Simulation summary

| crystal | symmetry | case | method | remark | result |
|---|---|---|---|---|---|
| PtNiGa | C2/m, monoclinic | - | HSE06 | - | density of states within about 0.2 eV of the Fermi level 0.307 states/eV per atom |
| ordered CoGa0.75Al0.25 | P4/mmm, tetragonal | (1 1 0)-oriented surface, 4.0 Å film | HSE06 | - | density of states within about 0.2 eV of the Fermi level 0.234 states/eV per atom; spin polarisation near the Fermi level 24.01 %; largest spin moment on one atom 1.742 μB |
| NiAl6 | R-3, rhombohedral | (11-20)-oriented surface, 11.0 Å film | PBEsol | - | density of states within about 0.2 eV of the Fermi level 0.372 states/eV per atom |
| ZrAg4 | I4/m | (110) surface, 9.2 Å film | r2SCAN | - | density of states within about 0.2 eV of the Fermi level 0.581 states/eV per atom |
| Ti4Nb3 | I4/mmm, tetragonal | (1 0 1)-oriented surface, 9.7 Å film | HSE06 | - | density of states within about 0.2 eV of the Fermi level 1.084 states/eV per atom |
| Ta4Nb | I4/m | - | PBEsol | - | density of states within about 0.2 eV of the Fermi level 1.355 states/eV per atom; shear modulus (Hill average) 63.89 GPa; Young's modulus (Hill average) 173.5 GPa; elastic constant C11 287.5 GPa; elastic constant C12 159.4 GPa; elastic constant C13 162.1 GPa |
| AgAuTe | C2/m, monoclinic | (0 0 1)-oriented surface, 16.7 Å film | r2SCAN | - | density of states within about 0.2 eV of the Fermi level 0.132 states/eV per atom |
| YPd2Ga | Pnma | (100) surface, 3.6 Å film | HSE06 | doubtful | density of states within about 0.2 eV of the Fermi level 0.381 states/eV per atom |